DFT results

r²SCAN+rVV10 run on amorphous Si78Al22 oxynitride with 78% N (remark: a learned potential made the glass) finished: mass density (ρ) = 2.983 g/cm³, elastic modulus = 219 GPa, ⟨CN_cation⟩ = 4.02, bond length (mean) = 1.752 Å, E_form = -1.51 eV/atom